{"formula": "neodymium tribromide (NdBr₃)", "sg": "Cmcm", "case": "2D slab, layer number N = 1", "xc": "mTASK", "magnetic moment per atom [μB/atom]": 0.75}
{"formula": "MnCo4Ni4", "sg": "I4/mmm", "xc": "DFT (PBEsol)", "magnetic moment per atom [μB/atom]": 1.30}
{"formula": "Ta5Fe", "sg": "P4/mmm", "case": "(101) surface, 6.0 Å film", "xc": "DFT (PBEsol)", "magnetic moment per atom [μB/atom]": 0.00}
{"formula": "Co2AgCu", "sg": "I4/mmm", "case": "(100) surface, 7.1 Å film", "xc": "HISS", "remark": "doubtful: the cells may be in different spin or electronic states, so their differences needn't come from the stated change", "magnetic moment per atom [μB/atom]": 1.04}
{"formula": "MgNi₅", "sg": "Cmmm", "case": "(010) facet, 10.7 Å thick layer", "xc": "hybrid DFT (HSE06)", "remark": "doubtful: the run may have ended in a false, metastable or unconverged electronic or spin state", "magnetic moment per atom [μB/atom]": 0.60}
{"formula": "LaCrOSe₂", "sg": "C2/m", "case": "(010) facet, 5.8 Å thick layer", "xc": "r2SCAN+rVV10", "magnetic moment per atom [μB/atom]": 0.73}
{"formula": "Cs₂Rh₂NiS₄", "case": "(110) thin film, ≈8-Å-thick layer with the outermost S substituted by Se, indices in the ordered crystal's lattice basis", "xc": "BEEF-vdW", "magnetic moment per atom [μB/atom]": 0.08}
{"formula": "IrCo₄", "sg": "I4/mmm", "case": "(001) facet, 8.5 Å thick layer", "xc": "DFT (LDA)", "magnetic moment per atom [μB/atom]": 1.23}
{"formula": "Ca₂RhF₈", "sg": "C2/m", "case": "(001) facet, 12.7 Å thick layer", "xc": "DFT (r2SCAN)", "remark": "doubtful: two programs disagree under PBEsol", "magnetic moment per atom [μB/atom]": 0.09}
{"formula": "RhPd₄Ni₄", "sg": "I4/mmm", "case": "(110) facet, 5.6 Å thick layer", "xc": "DFT (PBEsol)", "magnetic moment per atom [μB/atom]": 0.60}
{"formula": "TiAgIn", "sg": "C2/m", "case": "(100) facet, 14.3 Å thick layer", "xc": "WC", "magnetic moment per atom [μB/atom]": 0.24}
{"formula": "Co₃Cu₂", "sg": "R3̄m", "case": "(101̄1) facet, 4.3 Å thick layer", "xc": "DFT (r2SCAN)", "magnetic moment per atom [μB/atom]": 1.13}